Computed values

| Compound | Symmetry | Functional | Calculated minimum direct energy gap [eV] |
|---|---|---|---|
| KAgZn2As2Se6 | I222, no. 23 | DFT-HSE06 | 2.10 |